| compound | case | functional | remark | net Mo growth per cycle at 200 °C [atoms/nm²] |
|---|---|---|---|---|
| thermally activated ALD of molybdenum on Mo(110) with [Mo(η6-PhEt)2] in the first half-cycle and N₂H₄ in the second | doses: 10 Pa for 2 s then 100 Pa for 10 s, with 5 s purges, PhEt: ethylbenzene | a mean-field microkinetic model on rev-vdW-DF2 (worse than guessing on published processes) | this model missed its lab check; the model has no sink for the precursor's carbon, so any that stays limits growth; saturation is unsure, as dense layers rebuild the surface; no growth of Mo, with solid C favoured; that may be false, as this functional puts deposition too far uphill | 0.00 |